Ca6S5Se (space group C2/m), at 4 GPa by r2SCAN+D3(BJ)-ATM -> volume 21.9 Å³/atom